Computed values

Compound & Space group & Functional & Root mean square Fermi speed [×10⁶ m/s] & Coupling weighted logarithmic mean phonon energy [meV] & Coupling weighted root mean square phonon energy [meV] & Lambda times mean square phonon energy [meV²] & Phonon energy below which half of lambda lies [meV] & Highest phonon energy [meV] \\
\hline
Au1 Ba1 Ge1 Zn2 & I4mm & PBEsol + spin-orbit coupling & 0.73 & 9.6 & 12 & 64 & 9.7 & 24 \\
HfCuSi2 & P4/nmm & PBEsol + spin-orbit coupling & 0.55 & 23 & 28 & 280 & 23 & 48 \\
Rh3 W1 & P6$_{3}$/mmc & PBEsol + spin-orbit coupling & 0.36 & 22 & 23 & 200 & 23 & 33 \\
Pr1 Pt1 Sn1 & Pnma & r2SCAN meta-GGA & 0.44 & 9.5 & 11 & 60 & 9.2 & 22 \\
Ag3 Al1 Y4 & P4/mmm & r2SCAN meta-GGA & 0.44 & 9.3 & 13 & 78 & 8.6 & 32 \\
Ge2 Pd2 Sm1 & I4/mmm & r2SCAN meta-GGA & 0.70 & 11 & 14 & 99 & 10 & 32 \\
Ag2 In1 Nd1 & Fm-3m & r2SCAN meta-GGA & 0.71 & 6.4 & 9.1 & 37 & 5.7 & 18 \\
Al1 Sn3 Zr5 & P6$_{3}$/mcm & PBEsol + spin-orbit coupling & 0.29 & 14 & 17 & 130 & 14 & 43 \\
Pt2PdIn & P4/mmm & r2SCAN meta-GGA & 0.42 & 10 & 12 & 52 & 10 & 24 \\
LaIrSi & P213 & PBEsol + spin-orbit coupling & 0.33 & 10 & 18 & 120 & 9.3 & 52 \\
YRu4Sn6 & I-42m & r2SCAN meta-GGA & 0.17 & 13 & 16 & 120 & 13 & 34 \\
Sn4P3 & R-3m & PBEsol + spin-orbit coupling & 0.87 & 17 & 21 & 190 & 22 & 31 \\
TbIr2Si2 & I4/mmm & r2SCAN meta-GGA & 0.56 & 20 & 29 & 300 & 14 & 60 \\
ScZr2 & Cmcm & r2SCAN meta-GGA & 0.33 & 16 & 18 & 140 & 17 & 28 \\
Ir8 Ni1 & I4/mmm & PBEsol + spin-orbit coupling & 0.37 & 18 & 19 & 160 & 18 & 26 \\
Al2 Au1 Ba1 & Cmcm & PBEsol + spin-orbit coupling & 0.56 & 14 & 19 & 130 & 17 & 41 \\